First-principles data

HSE06 predicts that BaCaMnTe3 [Cmcm] has a theoretical energy band gap of 2.05 eV.

HSE06 predicts that NaCrPo2 [P-3m1] has a theoretical energy band gap of 0.00 eV.

HSE06 predicts that NaRa4Bi3O12 [Im-3m] has a theoretical energy band gap of 1.94 eV.

HSE06 predicts that Ba2GaAsO [P21/m] has a theoretical energy band gap of 0.33 eV.

r2SCAN predicts that Ti5Ga2Sn [I4/mcm] has a theoretical energy band gap of 0.00 eV.

r2SCAN+U predicts that PbNi2GeO6 [R3] has a theoretical energy band gap of 0.78 eV.

HSE06 gives Sr2HgF6 [Immm] a theoretical energy band gap of 5.04 eV.

HSE06 gives copper(II) iodate [P21/m] a theoretical energy band gap of 3.45 eV.